WGeO4 (space group Pnna)
functional: TPSS
calculated smallest direct gap: 1.266 eV

trigonal Al2 As5 In4 Sb1 (space group #156)
functional: HSEsol
remark: doubtful: the run may have ended in a false, metastable or unconverged electronic or spin state
calculated smallest direct gap: 0.176 eV

orthorhombic In1 O4 V1 (space group #63), +3% (001) biaxial strain
functional: DD-r2SCANH
calculated smallest direct gap: 5.982 eV

orthorhombic Au2 Cd1 S4 Sn1 (space group #31)
functional: r²SCAN
calculated smallest direct gap: 1.215 eV